GGA-PBEsol predicts that AlLa<sub>2</sub>O<sub>6</sub>Sc [R-3] ((0001) plane strained biaxially by -0.8%) has an a-axis lattice constant of 5.512 Å, a unit-cell parameter c of 13.43 Å, a density of 6.283 g/cc, a ⟨d<sub>NN</sub>⟩ of 2.015 Å, a d<sub>min</sub>(O–first shell) of 1.902 Å and a longest O bond length in the first coordination shell of 2.059 Å.

GGA-PBEsol gives AsNi<sub>2</sub>P [Amm2] ((001) plane strained biaxially by -0.5%) an a-axis lattice constant of 4.884 Å, a lattice parameter b of 3.477 Å, a unit-cell parameter c of 18.31 Å, a density of 7.153 g/cc, a ⟨d<sub>NN</sub>⟩ of 2.318 Å and a d<sub>min</sub>(P–first shell) of 2.265 Å.

PBE+D3(BJ) gives Al<sub>4</sub>C<sub>2</sub>Sn [R3m] (at 4 GPa) an a-axis lattice constant of 3.198 Å, a unit-cell parameter c of 34.51 Å, a density of 4.087 g/cc, a ⟨d<sub>NN</sub>⟩ of 2.118 Å, a d<sub>min</sub>(C–first shell) of 1.868 Å and a longest C bond length in the first coordination shell of 2.120 Å.

PBE+U predicts that Gd2Ni12P7 [P-6] has an a-axis lattice constant of 9.049 Å and a unit-cell parameter c of 3.704 Å.

GGA-PBEsol predicts that PtNi3Al4 [Pm] (+3% uniaxial strain along [010]) has an a-axis lattice constant of 5.032 Å, a lattice parameter b of 4.042 Å, a unit-cell parameter c of 5.256 Å, a density of 7.743 g/cc, a ⟨d<sub>NN</sub>⟩ of 2.433 Å and a d<sub>min</sub>(Al–first shell) of 2.398 Å.

GGA-PBEsol gives HfO<sub>8</sub>TiZr<sub>2</sub> [C222] an a-axis lattice constant of 5.560 Å, a lattice parameter b of 10.39 Å, a unit-cell parameter c of 5.566 Å, a density of 5.545 g/cc, a ⟨d<sub>NN</sub>⟩ of 2.005 Å and a d<sub>min</sub>(Ti–first shell) of 1.956 Å.

GGA-PBEsol predicts that As<sub>2</sub>Cr<sub>2</sub>I<sub>2</sub>V [C2/m] ((001) plane strained biaxially by -1%) has an a-axis lattice constant of 13.33 Å, a lattice parameter b of 3.763 Å, a unit-cell parameter c of 6.814 Å, a density of 5.985 g/cc, a ⟨d<sub>NN</sub>⟩ of 2.538 Å and a d<sub>min</sub>(As–first shell) of 2.433 Å.

PBE+D3(BJ) predicts that S<sub>3</sub>SeTaW [P3m1] has an a-axis lattice constant of 3.260 Å, a unit-cell parameter c of 12.18 Å, a density of 8.003 g/cc and a ⟨d<sub>NN</sub>⟩ of 2.458 Å.

PBE+D3(BJ) gives BiS<sub>2</sub>Se<sub>2</sub>Ta [P3m1] an a-axis lattice constant of 3.488 Å, a unit-cell parameter c of 12.74 Å, a density of 7.572 g/cc, a ⟨d<sub>NN</sub>⟩ of 2.661 Å, a d<sub>min</sub>(Se–first shell) of 2.630 Å and a longest Se bond length in the first coordination shell of 2.976 Å.

GGA-PBEsol predicts that Hf<sub>2</sub>NbO<sub>8</sub>V [Cmm2] ([100] axis strained uniaxially by -2%) has an a-axis lattice constant of 6.543 Å, a lattice parameter b of 6.709 Å, a unit-cell parameter c of 6.259 Å, a density of 7.601 g/cc, a ⟨d<sub>NN</sub>⟩ of 1.987 Å and a d<sub>min</sub>(O–first shell) of 1.937 Å.

Experiment gives unstrained ZrSiO4 (zircon (high), I41/amd) a density of 4.68 g/cm³. Experiment gives unstrained ZrSiO4 (zircon, I41/amd) a = 6.59, c = 5.99 Å. GGA-PBEsol predicts that ZrSiO4 [I41/amd] (-0.75% biaxial strain in the (001) plane) has an a-axis lattice constant of 6.568 Å, a unit-cell parameter c of 6.017 Å, a density of 4.691 g/cc, a ⟨d<sub>NN</sub>⟩ of 1.710 Å, a d<sub>min</sub>(O–first shell) of 1.630 Å and a longest O bond length in the first coordination shell of 1.630 Å.

GGA-PBE predicts that As<sub>7</sub>Ga<sub>5</sub>In<sub>2</sub> [R3m] ((0001) plane strained biaxially by +2%) has an a-axis lattice constant of 4.240 Å, a unit-cell parameter c of 70.70 Å, a density of 4.990 g/cc, a ⟨d<sub>NN</sub>⟩ of 2.522 Å, a d<sub>min</sub>(Ga–first shell) of 2.485 Å and a longest Ga bond length in the first coordination shell of 2.566 Å.

GGA-PBE gives Ag<sub>2</sub>CdTl [Pmm2] ([100] axis strained uniaxially by -3%) an a-axis lattice constant of 3.182 Å, a lattice parameter b of 4.870 Å, a unit-cell parameter c of 5.453 Å, a density of 10.46 g/cc, a ⟨d<sub>NN</sub>⟩ of 3.005 Å and a d<sub>min</sub>(Cd–first shell) of 2.981 Å.

In experiments on unstrained B6Ba (CaB6 type, Pm-3m), a = 4.271 Å (300 K, X-ray diffraction). In experiments on unstrained B6Ba (cubic, Pm-3m), the density is 4.36 g/cm³ (289 K). GGA-PBEsol gives B<sub>6</sub>Ba [Pm-3m] ((111) plane strained biaxially by +1.5%) an a-axis lattice constant of 4.279 Å, a density of 4.288 g/cc, a ⟨d<sub>NN</sub>⟩ of 1.948 Å, a d<sub>min</sub>(B–first shell) of 1.756 Å, a longest B bond length in the first coordination shell of 1.789 Å and a strain component in the direction normal to (111) of -0.760 %.

GGA-PBEsol predicts that Ga3Al2As4Sb [R3m] (-1.6% biaxial strain in the (0001) plane) has an a-axis lattice constant of 4.013 Å, a unit-cell parameter c of 50.44 Å, a density of 4.847 g/cc, a ⟨d<sub>NN</sub>⟩ of 2.465 Å, a d<sub>min</sub>(Ga–first shell) of 2.452 Å and a longest Ga bond length in the first coordination shell of 2.632 Å.

GGA-PBE gives MgO<sub>3</sub>Zn<sub>2</sub> [P3m1] (at 4 GPa) an a-axis lattice constant of 3.239 Å, a unit-cell parameter c of 7.889 Å, a density of 4.706 g/cc, a ⟨d<sub>NN</sub>⟩ of 1.975 Å, a d<sub>min</sub>(O–first shell) of 1.967 Å and a longest O bond length in the first coordination shell of 1.988 Å.